Calculations on Mg2SSe (space group P4/mmm, tetragonal) (-1.5% [110] uniaxial strain) with DFT-LDA yield a hole mass (harmonic mean over directions) of 0.398 m_e. Calculations on LaYO3 (space group Cm) (+1% biaxial strain in the (001) plane) with DFT-LDA (remark: doubtful) yield a hole mass (harmonic mean over directions) of 1.624 m_e. With LDA+SOC, we obtain for 4H-GeC (space group P63mc) (-1% biaxial strain in the (0001) plane) a hole mass (harmonic mean over directions) of 0.472 m_e. Calculations on willemite-II silicon nitride (-0.5% (111) biaxial strain) with GFN1-xTB (tight binding) (remark: doubtful) yield a hole mass (harmonic mean over directions) of 2.230 m_e. Calculations on HgPbSSe (space group Pmm2, orthorhombic) with GGA-PBEsol (remark: doubtful: the gap is so narrow that the bands may be inverted) yield a hole mass (harmonic mean over directions) of 0.871 m_e. Calculations on ZrHfO4 (space group P-4m2, tetragonal) with GGA-PBEsol (remark: doubtful) yield a hole mass (harmonic mean over directions) of 1.610 m_e. With PBEsol+D3(BJ), we obtain for Al4Te2SeS (space group P3m1) a hole mass (harmonic mean over directions) of 0.357 m_e. With GGA-PBE, we obtain for mullite-type Bi2Al4O9 (-1% [010] uniaxial strain) a hole mass (harmonic mean over directions) of 2.228 m_e, an energy relative to the unstrained cell of 0.558 meV/atom and a uniaxial stress, positive in tension of -1.427 GPa. Calculations on zirconium titanate (space group I41/amd, tetragonal) with DFT-LDA yield a hole mass (harmonic mean over directions) of 3.073 m_e. Calculations on In2GaP3 (space group P3m1, trigonal) (+0.5% (0001) biaxial strain) with GGA-PBEsol yield a hole mass (harmonic mean over directions) of 0.141 m_e, an energy relative to the unstrained cell of 0.491 meV/atom and a mean in-plane stress, positive in tension of 0.723 GPa. With GGA-PBE, we obtain for YScO3 (space group P63/mmc) (+3% biaxial strain in the (0001) plane) (remark: doubtful) a hole mass (harmonic mean over directions) of 0.940 m_e. With DFT-LDA, we obtain for InFe3O6 (space group R3, rhombohedral) a hole mass (harmonic mean over directions) of 1.563 m_e and a largest spin moment on one atom of 3.430 μB.